Crystal & Space group & System & Theory & Result \\
\hline
Nb$_{8}$CN$_{3}$ & P$\bar{3}$m1, no. 164 & Cl$_\text{N}$ (site 2 of 2), sublattice concentration 1/12 & r2SCAN meta-GGA & lattice constant a 3.134 Å; lattice constant c 19.80 Å; mean distance from the doped site to its 6 nearest neighbours 2.441 Å; change in volume per atom 1.752 % \\
ScCoGe & P-62m & (10-10) surface, 11.0 Å film & DFT-LDA & calculated band gap 0.00 eV \\